* Tl3BS3 [P21/m]: BSE on r2SCAN linear dichroism of the B K edge 18.03 Mb
* tetragonal CaCd₄O₅ [I4/m]: DFT-r2SCAN lattice thermal conductivity along a at 300 K by the Boltzmann equation in r2SCAN 7.62 W/(m K), lattice thermal conductivity along b at 300 K by the Boltzmann equation in r2SCAN 7.62 W/(m K), lattice thermal conductivity along c at 300 K by the Boltzmann equation in r2SCAN 7.23 W/(m K), free path beyond which half of the heat is carried at 300 K by the Boltzmann equation in r2SCAN 98.3 nm, mean lattice thermal conductivity with one isotope of each element at 300 K by the Boltzmann equation in r2SCAN 7.55 W/(m K), share of the heat-carrying phonons' scattering that is by four-phonon collisions in r2SCAN at 300 K 16.1 %
* trigonal Ca₂Se₃Y [P-3m1]: DFT-r2SCAN energy of formation -2.21 eV per atom
* monoclinic O₆Sn₃W [C2/c], carriers: holes: HSE06 with spin-orbit coupling where it matters, at 300 K density-of-states mass of the holes in HSE06 3.19 mₑ
* monoclinic BaBi₂O₄ [C2/m], gap: HSE06, wavelength: 532, pitch: 239, height: 266: Meep, on r2SCAN with the gap of HSE06 efficiency of a flat lens's zone at 532 nm 32 %
* tetragonal HgLi₂Se₄Si [I-42m]: DFT-r2SCAN energy of formation -0.84 eV per atom
* triclinic GaS₂ [P-1]: DFT-r2SCAN bulk modulus 18 GPa
* orthorhombic AsLaTe [Pnma]: rev-vdW-DF2 highest vibration at Γ, without the longitudinal shift 208 cm⁻¹
* stillwellite-type lanthanum borogermanate [P3₁]: DFT-r2SCAN electronic permittivity 3.45, lowest optical vibration at Γ 87 cm⁻¹, highest vibration at Γ, with the longitudinal shift 1104 cm⁻¹
* tetragonal CoZn₃ [I4/mmm]: DFT-r2SCAN bulk modulus 131 GPa
* SrGa2P2 [R-3m]: r2SCAN+rVV10 volume 22.1 Å³ per atom
* tetragonal Mg₅STe₄ [I-4m2]: r2SCAN+rVV10 net moment 0.00 μB per atom
* tetragonal CuKTe₂Zn [I-4m2]: r2SCAN+rVV10 energy of formation -0.62 eV per atom
* Tl2SeCl4 [P4/mmm]: HSEsol, of the electrons alone, at long wavelengths birefringence 0.177, refractive index 1.963
* monoclinic AsCd₃ClI₂ [Pm]: HSE06 with spin-orbit coupling where it matters mean electron mass 0.19 electron masses
* tetragonal LiRbTe₂Zn [I-4m2]: r2SCAN+rVV10 computed band gap 2.09 eV
* chalcopyrite zinc silicon nitride: DFT-r2SCAN shear modulus 128 GPa, Young's modulus 321 GPa
* tetragonal CsF₂Na [P4/nmm]: BSE on r2SCAN linear dichroism of the F K edge 2.15 Mb, depth of the F K edge's first peak under the conduction band by the Bethe-Salpeter equation 0.8 eV
* monoclinic S₅Sc₆ [C2/m]: DFT-r2SCAN density 3.48 g/cm³, energy above competing phases 4 meV/atom, cohesive energy 5.47 eV/atom, states at Fermi level 0.44 per eV per atom
* cubic F₈Fe₃Li₂ [P4₃32]: r2SCAN+U density 3.58 g/cm³, energy above competing phases 43 meV/atom
* monoclinic Ag₂HgS₂Se₂Si [C2]: r2SCAN's bands fitted to HSE06's (with spin-orbit coupling) band gap of the bands used, in HSE06 with spin-orbit coupling 1.25 eV
* tetragonal lithium scandate (LiScO₂) [I4₁/amd]: PBEsol, with the gap widened to HSE06's electronic permittivity with the gap widened to HSE06's 3.7, static permittivity with the gap widened to HSE06's 24.6
* monoclinic Hg₂Se₃Zn [Cc]: DFT-HSE06 computed least direct gap 0.57 eV
* orthorhombic Al₂Fe₃Si₄ [Cmcm], (1 5 0) facet, nonmagnetic calculation: DFT-r2SCAN work function 4.76 eV